r²SCAN+rVV10 gives NbRe2Se2Te4 (P3m1, no. 156) a formation energy of -0.22 eV/atom.
PET-OMat-S (machine-learned potential) gives the nickel tin antimonide Ni3Sn2Sb (P4/mmm, no. 123) a formation energy of 0.05 eV/atom.
WC predicts that the magnesium cadmium tungsten nitride MgCd2WN4 (I-42m, no. 121) has a formation energy of -0.51 eV/atom.
PBEsol predicts that Au7Si2 (P-3m1) has a formation energy of 0.08 eV/atom.
GAM predicts that ordered HgMnS0.5Te1.5 (Pmmm, no. 47) has a formation energy of 0.02 eV/atom.
r²SCAN predicts that Cu2ZnTiS2Se2 (Fmm2, no. 42) has a formation energy of -0.82 eV/atom.
PBEsol gives Ca2Nb2Ni11Pd (I4/mmm) a formation energy of -0.12 eV/atom.
HSE06 gives In3Al3PSb5 (Pmm2, no. 25) (remark: doubtful: it includes the strain energy of another functional's geometry) a formation energy of 0.06 eV/atom.